With PBEsol, we obtain for Ta₂AgPt₅ in #123 (remark: without LO-TO splitting) a maximum zone-center phonon frequency (no LO-TO splitting) of 190 1/cm.
With r2SCAN, we obtain for ordered Sn₀.₂₅Si₀.₂₅Ge₀.₅ in #156 (under an applied pressure of 3 GPa) an a-axis length of 4.049 angstrom, a cell parameter along the c axis of 6.735 angstrom, a calculated density of 5.072 g/cm3, a mean distance to the closest neighbouring atom of 2.465 angstrom, a minimum first-shell distance around Ge of 2.434 angstrom and a maximum first-shell Ge–neighbour separation r_max of 2.543 angstrom.
Calculations on ScHfZnCd in #99 (using the ScHfZnIn cell parameters) with r2SCAN yield a DOS within ~0.2 eV of EF of 0.673 states/eV per atom, a mean Fermi velocity ⟨vF⟩ of 3.612 10⁵ m/s, a Drude plasma energy ħω_p averaged over directions of 3.736 eV, an ab-plane unscreened plasma frequency of 3.652 eV, a ħω_p,c of 3.899 eV and a direction-averaged ρλ of 16.48 10⁻¹⁶ Ω m².
With PBEsol, we obtain for Li2ZnSiTe4 in I-42m an effective mass of electrons of 0.23 m0.